Calculated properties

[r2SCAN meta-GGA] TaNi6Al (space group #194), hydrogen interstitial (H_i): binding energy of an extra hydrogen atom to the host lattice = -0.06 eV, ΔV on adding one H atom = 2.3 Å3, change in total magnetization of the cell upon insertion of one H atom = 0.00 Bohr magnetons
[r2SCAN meta-GGA] Nd3B2N4 (space group #71): formation enthalpy = -1.5 eV/atom
[r2SCAN+rVV10] ordered Cd0.2Zn0.8Se0.8S0.2 (space group #82) (remark: no self-trapped carrier was found): self-trapped hole (STH) binding energy = 0.00 eV
[learned potential, on a structure that it relaxed and DFT didn't] BiSb3Se6 (space group P21/m), (10-2) surface, slab: large: CO adsorption energy from a machine learning potential (structure relaxed with that potential, not DFT) = -0.15 eV
[r2SCANh] Mg2GaPN4 (space group #31): formation enthalpy = -1.0 eV/atom
[r2SCAN with the RPA's correction] BiInTeO6 (space group #163), neutral vacancy on the oxygen sublattice (V_O): RPA-corrected E_f(V_O) = 2.86 eV
[r2SCAN meta-GGA] ScZrN2 (space group #123), isolated Rh solute atom: enthalpy of solution of Rh = 1.82 eV, dissolution energy of rhodium at saturation = 2.15 eV, volume change per Rh solute atom = 0.3 Å3
[r2SCAN+rVV10] La-123 (Ba2LaCu3O7): largest local moment = 0.42 Bohr magnetons, Js = 0.00 T, magnitude of the spin polarization at the Fermi level = 0.00 %, energy of the lowest non-ferromagnetic order relative to the ferromagnetic state = -26 meV per magnetic atom
[r2SCAN meta-GGA] Ag24Sb7AsS32(010) surface (space group #8) (remark: perhaps lowered by a distortion): surface formation energy = 0.4 J/m2
[r2SCAN meta-GGA] Co14Ni (space group #136), fluorine interstitial (F_i) (remark: with a doubt in its output): binding energy of an extra fluorine atom to the host lattice = -0.19 eV
[r2SCAN meta-GGA] VRhP (space group #62): largest local moment = 1.66 Bohr magnetons, Js = 0.00 T, energy of the lowest non-ferromagnetic order relative to the ferromagnetic state = -86 meV per magnetic atom
[r2SCAN meta-GGA] Dy3BiO3 (space group C2/m): volume = 19 Å³/atom
[r2SCAN meta-GGA] InAsF6 (space group #148): magnetic moment per atom = 0.0 μB/atom
[HSE06 hybrid DFT] DyCuOSe (space group P4/nmm): formation enthalpy = -2.2 eV/atom
[r2SCAN meta-GGA] Zr8C4O3 (space group #12), aluminum interstitial (Al_i) (remark: with one O atom pushed out of its site): insertion voltage V_ins (one Al atom added) = -1.10 V, ΔV on adding one Al atom = 16.9 Å3
[HSEsol] Mg7HgCd24Te32 (space group #42): volume = 34 Å³/atom